Simulation summary

| Formula | Symmetry | System | Method | Result | experiment |
|---|---|---|---|---|---|
| ordered PbHgS$_{1.5}$Se$_{0.5}$ | P3m1, trigonal | - | DFT (PBEsol) | energy of formation -0.24 eV per atom | - |
| MgZnO2 | P4/mmm | +3% biaxial strain in the (001) plane, other dimensions held | GW (G₀W₀@PBE) | computed band gap 2.39 eV | Mg0.5Zn0.5O (alloy): band gap = 4.5 eV (film, metastable solid solution) |